Simulation summary

MS1 gives Pr2Mn4Si3Ge [Amm2] (remark: doubtful) a net magnetization of 1.21 μ_B/atom.
HSE06 gives MgZn2In2O6 [R3m, #160] a computed band-gap energy of 2.64 eV.
HSE06 predicts that TiSiSb [P4/nmm, #129] has a computed band-gap energy of 0.00 eV.
r2SCAN predicts that CsNaO [P4/nmm, #129] has a cell volume per atom of 21.5 Å³/atom.
r2SCAN+SOC predicts that RhZn2Ga [P63/mmc, #194] has a N(E) within ~0.2 eV of EF of 0.436 states/eV per atom.
optB88-vdW gives ZrAg5Ga [P4/mmm] a computed band-gap energy of 0.00 eV.
revTPSS gives Ga2B2AsPSb2 [C2] (remark: doubtful: it includes the strain energy of another functional's geometry) a ΔHf of 0.09 eV/atom.
r2SCAN gives Ruddlesden-Popper Ba2SnO4 [I4/mmm] a computed minimum vertical band gap of 3.793 eV.